First-principles data

Q: What does DFT (PBEsol) give for MnNaAsO<sub>4</sub> (I-4)?
A: The B<sub>0</sub> is 36 GPa.